First-principles data

| crystal | symmetry | theory | result |
|---|---|---|---|
| ScRuAl | Pnma | r2SCAN | plasma frequency 3.91 eV; square root of the mean-square Fermi velocity 4.16 ×10⁵ m/s; ρλ 14.3 ×10⁻¹⁶ Ω m²; minimum unscreened plasma frequency 3.24 eV; largest principal value of ω_p 4.88 eV; resistivity × MFP along the best axis 8.44 ×10⁻¹⁶ Ω m² |
| Sr3Ag3Ga | C2/m | r2SCAN | plasma frequency 2.77 eV; square root of the mean-square Fermi velocity 3.60 ×10⁵ m/s; ρλ 26.2 ×10⁻¹⁶ Ω m²; minimum unscreened plasma frequency 2.04 eV; largest principal value of ω_p 3.18 eV; resistivity × MFP along the best axis 20.9 ×10⁻¹⁶ Ω m² |
| NdRuSi2 | P21/m, No. 11 | r2SCAN | plasma frequency 3.66 eV; square root of the mean-square Fermi velocity 4.79 ×10⁵ m/s; ρλ 20.4 ×10⁻¹⁶ Ω m²; minimum unscreened plasma frequency 2.97 eV; largest principal value of ω_p 4.03 eV; resistivity × MFP along the best axis 16.6 ×10⁻¹⁶ Ω m² |
| TaSnSb | Fddd, No. 70 | r2SCAN | plasma frequency 2.92 eV; square root of the mean-square Fermi velocity 4.20 ×10⁵ m/s; ρλ 26.1 ×10⁻¹⁶ Ω m²; minimum unscreened plasma frequency 2.48 eV; largest principal value of ω_p 3.34 eV; resistivity × MFP along the best axis 20.6 ×10⁻¹⁶ Ω m² |
| MnRh4CuIn2 | P4/mmm, No. 123 | r2SCAN | plasma frequency 4.12 eV; square root of the mean-square Fermi velocity 4.05 ×10⁵ m/s; ρλ 12.9 ×10⁻¹⁶ Ω m²; minimum unscreened plasma frequency 3.96 eV; largest principal value of ω_p 4.19 eV; resistivity × MFP along the best axis 12.5 ×10⁻¹⁶ Ω m² |
| In4SnTe5 | I4/mmm | r2SCAN+rVV10 | plasma frequency 4.94 eV; square root of the mean-square Fermi velocity 8.15 ×10⁵ m/s; ρλ 17.4 ×10⁻¹⁶ Ω m²; minimum unscreened plasma frequency 4.78 eV; largest principal value of ω_p 5.24 eV; resistivity × MFP along the best axis 16.5 ×10⁻¹⁶ Ω m² |
| Sr4MgFe3O12 | Im-3m, No. 229 | r2SCAN+U | plasma frequency 2.83 eV; square root of the mean-square Fermi velocity 3.61 ×10⁵ m/s; ρλ 26.8 ×10⁻¹⁶ Ω m²; spin polarization of the current 56 % |
| Y6RhAg5 | Cmmm | r2SCAN | plasma frequency 4.13 eV; square root of the mean-square Fermi velocity 4.80 ×10⁵ m/s; ρλ 14.9 ×10⁻¹⁶ Ω m²; minimum unscreened plasma frequency 3.73 eV; largest principal value of ω_p 4.54 eV; resistivity × MFP along the best axis 12.8 ×10⁻¹⁶ Ω m² |
| Mn2Co3Zn3 | Pmmm, No. 47 | r2SCAN | plasma frequency 4.80 eV; square root of the mean-square Fermi velocity 6.21 ×10⁵ m/s; ρλ 15.4 ×10⁻¹⁶ Ω m²; minimum unscreened plasma frequency 4.31 eV; largest principal value of ω_p 5.55 eV; resistivity × MFP along the best axis 11.6 ×10⁻¹⁶ Ω m² |
| HfZrCo4B4 | P4/mmm, No. 123 | r2SCAN | plasma frequency 5.77 eV; square root of the mean-square Fermi velocity 6.26 ×10⁵ m/s; ρλ 9.76 ×10⁻¹⁶ Ω m²; minimum unscreened plasma frequency 4.66 eV; largest principal value of ω_p 7.52 eV; resistivity × MFP along the best axis 6.58 ×10⁻¹⁶ Ω m² |
| Mg2CoSn2 | P21/m | r2SCAN | plasma frequency 2.99 eV; square root of the mean-square Fermi velocity 4.10 ×10⁵ m/s; ρλ 24.3 ×10⁻¹⁶ Ω m²; minimum unscreened plasma frequency 2.62 eV; largest principal value of ω_p 3.53 eV; resistivity × MFP along the best axis 18.5 ×10⁻¹⁶ Ω m² |
| Fe5Pt | Cmmm, No. 65 | r2SCAN | plasma frequency 6.03 eV; square root of the mean-square Fermi velocity 6.18 ×10⁵ m/s; ρλ 10.8 ×10⁻¹⁶ Ω m²; minimum unscreened plasma frequency 5.92 eV; largest principal value of ω_p 6.15 eV; resistivity × MFP along the best axis 10.5 ×10⁻¹⁶ Ω m² |
| Mg3Ti2Al18 | Fd-3m, No. 227 | r2SCAN | plasma frequency 2.88 eV; square root of the mean-square Fermi velocity 3.91 ×10⁵ m/s; ρλ 26.4 ×10⁻¹⁶ Ω m² |
| CmRhIr | Imma, No. 74 | r2SCAN | plasma frequency 3.16 eV; square root of the mean-square Fermi velocity 3.82 ×10⁵ m/s; ρλ 20.7 ×10⁻¹⁶ Ω m²; minimum unscreened plasma frequency 3.09 eV; largest principal value of ω_p 3.27 eV; resistivity × MFP along the best axis 19.6 ×10⁻¹⁶ Ω m² |
| ZrTiCo | P21/m, No. 11 | r2SCAN | plasma frequency 2.29 eV; square root of the mean-square Fermi velocity 2.03 ×10⁵ m/s; ρλ 20.7 ×10⁻¹⁶ Ω m²; minimum unscreened plasma frequency 1.74 eV; largest principal value of ω_p 2.71 eV; resistivity × MFP along the best axis 15.6 ×10⁻¹⁶ Ω m² |
| Fe6CoAl | P4/mmm, No. 123 | r2SCAN | plasma frequency 5.53 eV; square root of the mean-square Fermi velocity 6.02 ×10⁵ m/s; ρλ 12.0 ×10⁻¹⁶ Ω m²; minimum unscreened plasma frequency 5.39 eV; largest principal value of ω_p 5.80 eV; resistivity × MFP along the best axis 11.3 ×10⁻¹⁶ Ω m² |
| Pt2Sb | Aea2 | r2SCAN | plasma frequency 3.10 eV; square root of the mean-square Fermi velocity 3.73 ×10⁵ m/s; ρλ 20.9 ×10⁻¹⁶ Ω m²; minimum unscreened plasma frequency 2.70 eV; largest principal value of ω_p 3.76 eV; resistivity × MFP along the best axis 16.5 ×10⁻¹⁶ Ω m² |
| Hf3TiC2Sb2 | P3m1, No. 156 | r2SCAN | plasma frequency 4.81 eV; square root of the mean-square Fermi velocity 5.52 ×10⁵ m/s; ρλ 12.2 ×10⁻¹⁶ Ω m²; minimum unscreened plasma frequency 3.61 eV; largest principal value of ω_p 5.32 eV; resistivity × MFP along the best axis 10.0 ×10⁻¹⁶ Ω m² |
| SrPd2InGe | P4/nmm | r2SCAN | plasma frequency 4.92 eV; square root of the mean-square Fermi velocity 6.03 ×10⁵ m/s; ρλ 12.9 ×10⁻¹⁶ Ω m²; minimum unscreened plasma frequency 3.93 eV; largest principal value of ω_p 5.35 eV; resistivity × MFP along the best axis 10.8 ×10⁻¹⁶ Ω m² |
| Na2HgPb | F-43m, No. 216 | r2SCAN | plasma frequency 3.48 eV; square root of the mean-square Fermi velocity 9.28 ×10⁵ m/s; ρλ 38.8 ×10⁻¹⁶ Ω m² |
| Rb4Np3O10 | I4/mmm, No. 139 | r2SCAN+U | plasma frequency 0.94 eV; square root of the mean-square Fermi velocity 2.57 ×10⁵ m/s; ρλ 143 ×10⁻¹⁶ Ω m²; minimum unscreened plasma frequency 0.00 eV; largest principal value of ω_p 1.15 eV; resistivity × MFP along the best axis 95.4 ×10⁻¹⁶ Ω m² |
| La2Rh3PdIn2 | P3m1, No. 156 | r2SCAN | plasma frequency 3.56 eV; square root of the mean-square Fermi velocity 4.35 ×10⁵ m/s; ρλ 18.0 ×10⁻¹⁶ Ω m²; minimum unscreened plasma frequency 2.49 eV; largest principal value of ω_p 3.99 eV; resistivity × MFP along the best axis 14.7 ×10⁻¹⁶ Ω m² |
| V7Co | I4/mmm, No. 139 | r2SCAN | plasma frequency 4.58 eV; square root of the mean-square Fermi velocity 3.38 ×10⁵ m/s; ρλ 8.88 ×10⁻¹⁶ Ω m²; minimum unscreened plasma frequency 3.46 eV; largest principal value of ω_p 5.04 eV; resistivity × MFP along the best axis 7.35 ×10⁻¹⁶ Ω m² |
| SrY2Zn3 | P4/mmm, No. 123 | r2SCAN | plasma frequency 3.53 eV; square root of the mean-square Fermi velocity 4.13 ×10⁵ m/s; ρλ 17.4 ×10⁻¹⁶ Ω m²; minimum unscreened plasma frequency 2.44 eV; largest principal value of ω_p 3.97 eV; resistivity × MFP along the best axis 14.0 ×10⁻¹⁶ Ω m² |
| Zr6SnN | R-3, No. 148 | r2SCAN | plasma frequency 2.28 eV; square root of the mean-square Fermi velocity 2.97 ×10⁵ m/s; ρλ 29.2 ×10⁻¹⁶ Ω m²; minimum unscreened plasma frequency 2.24 eV; largest principal value of ω_p 2.37 eV; resistivity × MFP along the best axis 26.2 ×10⁻¹⁶ Ω m² |
| ZrRhPdZn | I-4m2 | r2SCAN | plasma frequency 4.74 eV; square root of the mean-square Fermi velocity 6.48 ×10⁵ m/s; ρλ 14.5 ×10⁻¹⁶ Ω m²; minimum unscreened plasma frequency 2.84 eV; largest principal value of ω_p 7.15 eV; resistivity × MFP along the best axis 6.27 ×10⁻¹⁶ Ω m² |
| LiReBr6 | C2/m | r2SCAN+rVV10 | plasma frequency 1.18 eV; square root of the mean-square Fermi velocity 1.82 ×10⁵ m/s; ρλ 71.7 ×10⁻¹⁶ Ω m²; minimum unscreened plasma frequency 0.58 eV; largest principal value of ω_p 1.71 eV; resistivity × MFP along the best axis 36.5 ×10⁻¹⁶ Ω m² |
| Fe4Ni5Pt4 | I4/m, No. 87 | r2SCAN | plasma frequency 4.66 eV; square root of the mean-square Fermi velocity 4.72 ×10⁵ m/s; ρλ 14.4 ×10⁻¹⁶ Ω m²; minimum unscreened plasma frequency 4.56 eV; largest principal value of ω_p 4.86 eV; resistivity × MFP along the best axis 10.8 ×10⁻¹⁶ Ω m² |
| Ca2Pd3Ga4 | Fmmm, No. 69 | r2SCAN | plasma frequency 4.53 eV; square root of the mean-square Fermi velocity 6.02 ×10⁵ m/s; ρλ 15.3 ×10⁻¹⁶ Ω m²; minimum unscreened plasma frequency 3.23 eV; largest principal value of ω_p 5.84 eV; resistivity × MFP along the best axis 10.2 ×10⁻¹⁶ Ω m² |
| Ba3IrC4 | C2/m | r2SCAN | plasma frequency 2.43 eV; square root of the mean-square Fermi velocity 3.75 ×10⁵ m/s; ρλ 33.7 ×10⁻¹⁶ Ω m²; minimum unscreened plasma frequency 1.94 eV; largest principal value of ω_p 2.76 eV; resistivity × MFP along the best axis 26.3 ×10⁻¹⁶ Ω m² |
| Mg3Ag3Sn | P63/m, No. 176 | r2SCAN | plasma frequency 4.87 eV; square root of the mean-square Fermi velocity 7.94 ×10⁵ m/s; ρλ 18.0 ×10⁻¹⁶ Ω m²; minimum unscreened plasma frequency 4.76 eV; largest principal value of ω_p 5.08 eV; resistivity × MFP along the best axis 16.3 ×10⁻¹⁶ Ω m² |
| Y5Al4 | P21/c, No. 14 | r2SCAN | plasma frequency 1.62 eV; square root of the mean-square Fermi velocity 1.81 ×10⁵ m/s; ρλ 37.1 ×10⁻¹⁶ Ω m²; minimum unscreened plasma frequency 1.43 eV; largest principal value of ω_p 1.81 eV; resistivity × MFP along the best axis 29.4 ×10⁻¹⁶ Ω m² |